We ran rev-vdW-DF2 on TiMoS4 in P-6m2 (-1.5% uniaxial strain along [1-100], other dimensions held) (remark: doubtful) and found that its DOS within ~0.2 eV of EF is 0.176 states/eV per atom.
We ran revPBE on Pt2Co2GeSi3 in Pm, #6 and found that its DOS within ~0.2 eV of EF is 0.271 states/eV per atom.
When ZrHfSi2 in Pmmm is calculated with DFT (PBE), the DOS within ~0.2 eV of EF is 0.480 states/eV per atom.
When AuBi8Sb in C222, #21 (fixed AuSn8Sb cell) is calculated with DFT (PBEsol), the DOS within ~0.2 eV of EF is 0.558 states/eV per atom.
We ran SCAN on Pd2GeSi in P21/m, #11 (fixed Ni2GeSi cell) and found that its DOS within ~0.2 eV of EF is 0.173 states/eV per atom.
We ran DFT (PBEsol) on Pt3CoGeSi3 in Pm, #6 (-1% (001) biaxial strain) and found that its DOS within ~0.2 eV of EF is 0.280 states/eV per atom, its strain-induced change in total energy is 2.921 meV per atom and its mean in-plane normal stress in the tension-positive convention is -3.210 GPa.
When 1T-PtSe2 in P-3m1 is calculated with r²SCAN+D3(BJ) (remark: doubtful: it relaxed to a cell whose proportions differ from the given one's by over 8%), the DOS within ~0.2 eV of EF is 0.108 states/eV per atom.
When LuAu2In in Fm-3m is calculated with PW91, the DOS within ~0.2 eV of EF is 0.420 states/eV per atom and the average vF is 9.032 10⁵ m/s.